Computed values

monoclinic GaSb₂BP₄ (Pm) by GW (G0W0 from HSE06) → calculated band gap 1.65 eV
Ba2InAuAs2 (P-6m2) by r²SCAN+SOC → ΔE_f -0.89 eV atom⁻¹
tetragonal LuMgNO (P4/mmm), (110) plane strained biaxially by +3% by rSCAN → E(ε) − E(0) 23.01 meV/atom, mean in-plane stress σ_∥ (positive = tensile) 10.00 GPa
Hg3Zn2SeTe4 (R3m) by DFT-HSE06 → calculated smallest direct gap 0.315 eV, harmonic mean of the directional hole effective masses 0.084 m0
trigonal KCu₃Se₂ (P-3m1) by DFT-PBEsol → single-crystal elastic constant C13 13.55 GPa, single-crystal elastic constant C33 17.77 GPa, single-crystal elastic constant C44 16.33 GPa, Poisson's ratio from the Hill-averaged bulk and shear moduli 0.252, polycrystalline P-wave velocity 2.804 km s⁻¹, polycrystalline transverse sound velocity 1.614 km s⁻¹
MnRh2Al3 (P4/mmm), +1.5% biaxial strain in the (001) plane, other dimensions held by DFT (LDA) → magnetic moment per atom 0.24 Bohr magnetons per atom
monoclinic PbSnS₃ (C2/m) by DFT-r2SCAN → calculated band gap 0.82 eV [experiment: PbSnS3 (orthorhombic, Pnma): band gap 1.05 eV]
monoclinic Ga₄PN₃ (Cm) by PET-OMAD-S (machine-learned potential) → polycrystalline P-wave velocity 6.415 km s⁻¹, polycrystalline transverse sound velocity 3.463 km s⁻¹, Debye temperature from elastic wave velocities 485.1 K
tetragonal HfSb₂ (P4/nmm) by HISS+SOC → calculated band gap 0.00 eV
trigonal In₃BN₂P₂ (P3m1) by DFT-HSE06 → DOS within ~0.2 eV of E_F 0.062 states/eV per atom
orthorhombic SrZn₂O₃ (Immm) by DFT-PBEsol (remark: without LO-TO splitting) → highest-frequency Γ mode without LO–TO splitting 581 1/cm
tetragonal Mg₂CdZnO₄ (P-4m2), -0.5% [001] uniaxial strain by DFT-PBEsol → E(ε) − E(0) 0.048 meV/atom, σ (uniaxial, tension positive) -0.212 GPa
orthorhombic Al₃As₂Sb (Imm2) by DFT-r2SCAN → average electron effective mass 0.33 m0
monoclinic ZrTiTa₄Mo₆ (C2/m), under 7.5 GPa by DFT-r2SCAN → maximum first-shell bond length around tantalum 2.774 Å, (V − V_0)/V_0 -3.300 %
Mg2HfTiO6 (R3) by DFT-HSE06 → calculated smallest direct gap 5.498 eV
tetragonal CoSi₂ (P4/mmm) by DFT-HSE06 → DOS within ~0.2 eV of E_F 0.228 states/eV per atom, spin polarization around the Fermi energy -36.68 %, maximum local spin moment 0.808 μB